{"compound": "reaction Ti(NH2)CpCl2* → TiCpCl2* + NH2* on N/Ti-terminated TiN(100)", "method": "rev-vdW-DF2", "titanium-nitrogen distance in the activated complex (bond being broken) [angstrom]": 2.94, "modulus of the imaginary harmonic frequency of the transition structure on a rigid slab [cm⁻¹]": 208, "net Bader charge on the adsorbate in the activated complex [e]": -0.81, "ΔZPE‡ (forward) [eV]": -0.04}